Computed values

formula; space group; system; functional; remark; result
H atom transfer from adsorbed CHC to the Si-terminated (112) surface of tetragonal WSi2, leaving C2*; -; -; optB88-vdW//rev-vdW-DF2; not checked against measurements; reaction energy at infinite separation of the adsorbed species 1.01 eV
adsorbate-free Si(100) with buckled Si-Si dimers in a p(2×2) arrangement; -; "C atom (in CH3; bonded to 3 H, and to Si of the surface) of reacted BMe3 (split into C2H6B (on Si) and CH3 (on Si)), adsorption density 0.85 nm⁻²"; PBEsol ΔSCF on r2SCAN+rVV10 geometries; "not checked against measurements; other products may be lower"; core-level C 1s binding-energy shift (relative to C bonded to 3 H and B in gaseous BMe3) -1.06 eV
gas-phase dissociative ionization e⁻ + InH3(py) → InH2(py)⁺ + H + 2 e⁻; -; py: pyridine; CCSD(T)//ωB97X-D3(BJ); not checked against measurements; minimum energy thermochemically required for the reaction at 0 K 8.35 eV
tetragonal (P42/nmc) Hf0.5Zr0.5O2:Ba with Ba at a cation-site fraction of 3.12% and compensating V_O at an O-site fraction of 1.56%; -; on a (001) polar-phase template at +3% epitaxial strain, in its own energetically favored orientation, one Zr16Hf15BaO63 quasirandom configuration; r²SCAN; "not checked against measurements; the tetragonal cell is distorted, and is tetragonal only on average"; "minimum pseudocubic lattice parameter 5.081 Å; intermediate pseudocubic lattice parameter 5.206 Å; largest of the three pseudocubic cell lengths 5.447 Å"
4H-SiC; P63mc; Cl on C's site next to interstitial O, 4H polytype, charge 0, spin 1/2, on the quasi-cubic site of C, about Cs symmetry, nucleus: Si with 4 C at 1.90 to 1.91 Å, 3.38 Å from the atom with the most spin; HSE06; -; "net spin within the atom's Voronoi cell 0.017 electrons; atomic s spin population ρs (PAW sphere) 0.006 electrons; l = 1 component of the spin population in the atom's PAW sphere 0.007 electrons; integrated d spin density inside the atomic PAW sphere 0.001 electrons"
gas-phase dissociation Cu(OAc)2⁻ (rearranged) → Cu(OAc)⁻ (rearranged) + OAc; -; -; ωB97M-V//ωB97X-D3(BJ); "not checked against measurements; the double hybrid and the other functionals disagree"; energy of dissociation at 0 K 5.05 eV
K2Mg5Sn3; I4/mmm; geometry optimized at the r²SCAN level; PBEsol; -; "ρλ along the a axis at constant λ 31.9 ×10⁻¹⁶ Ω m²; ρ₀λ product along c (constant mean free path approximation) 730 ×10⁻¹⁶ Ω m²; resistivity times electron mean free path (same λ for all states, from the directional mean of the conductivity) 46.9 ×10⁻¹⁶ Ω m²"
Pt(111) + 11.2 Cl/nm² (adsorbed on the bare surface); -; 0.80 nm² surface cell; r2SCAN+rVV10; "a rebuilt layer, which a real surface needn't reach; r2SCAN+rVV10's magnetism here may be an artefact; this method missed its lab check on level shifts"; "Φ 7.15 eV; change in work function from the unmodified surface 1.36 eV"
TiN; Fm-3m; I trapped at a vacancy of Ti, I next to 6 N and 4 Ti, including the vacancy's formation, I taken from HI with release of H2, removed Ti referred to the pure element; PBEsol on rescaled r2SCAN geometries; not checked against measurements; "energy of solution ΔE_sol (ZPE not included) 12.87 eV; heat of solution with the ZPE correction calculated in r2SCAN 12.90 eV"
co-substituted orthorhombic Hf0.5Zr0.5O2 (space group Pbcn, No. 60) with 12.5% Al occupancy of the cation sites and 6.25% F occupancy of the anion sites; -; zero stress, one Hf14Zr14Al4O60F4 special quasirandom structure (SQS); HSE06 on r2SCAN+rVV10 geometries; "not checked against measurements; a more distorted form of the stress-free polar phase is lower"; "highest occupied state relative to that of the ferroelectric Pca2_1 phase (anion alignment) -0.05 eV; anion-aligned conduction band edge, with the polar Pca21 phase's conduction band edge as zero 0.08 eV"
gas-phase dissociative electron attachment e⁻ + Si(vinyl)Cl2 → SiCl2 + C2H3⁻; -; -; r2SCAN-D4//ωB97X-D3(BJ); not checked against measurements; minimum energy thermochemically required for the reaction at 0 K 2.01 eV
α-aluminum oxide; R-3c; C_Al-V_Al pair, charge +3, spin 5/2, about C1 symmetry, nucleus: O with 4 Al at 1.86 to 2.08 Å, 2.43 Å from the atom with the most spin; HSE06; -; l = 1 component of the spin population in the atom's PAW sphere 0.149 electrons